[optB88-vdW] rhombohedral Ga₃Al₂P₃Sb₂ [R3m]: density of states within about 0.4 eV of the Fermi level = 0.047 states/eV per atom
[PBEsol] monoclinic AcLaTl₂Te₄ [P2/m]: bulk modulus = 32 GPa